{"compound": "HfTi5Fe6", "space_group": "Cmmm", "method": "r²SCAN", "real permittivity ε′ at 633 nm": 22, "imaginary dielectric function ε2(633 nm)": 36}
{"compound": "VBr2Cl", "space_group": "Cmcm", "method": "r²SCAN+U+rVV10 shifted to the HSE06 gap", "calculated absorption onset relative to the band gap [eV]": 0.21, "direct absorption edge (α = 10 μm⁻¹) [eV]": 3.32, "direct-transition absorption coefficient α(589 nm) [per μm]": 0.00, "ideal solar cell efficiency η (thickness L = 0.5 μm, direct absorption) [%]": 5.9}